Computed values

C18H12Br2O2 (space group P21) by r2SCAN+rVV10 → electron mass (along a) 1.5 m_e, electron mass (along b) 4.9 m_e, electron mass (along c) 24 m_e